Computed values

DFT (r2SCAN) predicts that the 119Sn Mössbauer spectrum of Hf2Rh3Sn2 in R3m has an average isomer shift relative to CaSnO3 or SnO2 of 1.39 mm/s. r2SCAN+rVV10 gives AgCuSb2Se4 in C2 an abs. cross section per particle volume (small sphere in water, 400–700 nm) of 9.4 μm²/μm³ and an abs. cross section per particle volume (small sphere in water, 700–1350 nm) of 1.7 μm²/μm³. DFT (r2SCAN) predicts that LaNi2BiAs in P4/nmm has a dNN(Ni–As) of 2.41 Å, a dNN(Ni–Bi) of 2.60 Å and a dNN(La–As) of 3.20 Å. r2SCAN+rVV10 predicts that HfSe3Tl2 in P21/m has a C44 of 22.9 GPa, a C55 of 25.5 GPa, a C66 of 15.7 GPa, a C15 of 7.2 GPa, a C25 of -11.2 GPa and a C35 of 3.6 GPa. r2SCAN+U predicts that huanghoite-(Ce) (BaC2CeFO6) has a mean atoms-in-molecules (AIM) basin volume for Ba of 23.8 Å3, a mean atoms-in-molecules (AIM) basin volume for Ce of 16.6 Å3, a mean atoms-in-molecules (AIM) basin volume for C of 3.0 Å3, a mean atoms-in-molecules (AIM) basin volume for O of 13.4 Å3 and a mean atoms-in-molecules (AIM) basin volume for F of 15.1 Å3. DFT (r2SCAN) predicts that Al9La11Pd4 in Cmmm has an Al 3p PDOS per atom integrated over occupied states of 2.0 and an occupied Al 3p band centre relative to EF of -1.62 eV. DFT (r2SCAN) gives NH4CmP4O12 in C2/c a mean atomic volume of 11.2 Å³ per atom. DFT (r2SCAN) predicts that Sr3Ir2C in C2/c has a bare intraband plasma frequency ħω_p of 3.22 eV, a smallest principal Drude plasma energy ħω_p of 1.48 eV, a lowest bulk plasmon energy of 10.07 eV, a solar absorptivity of the opaque material of 55 %, a fraction of daylight transmitted by a 10-nm-thick film of 47 % and a hyperbolic window width of 0.00 eV.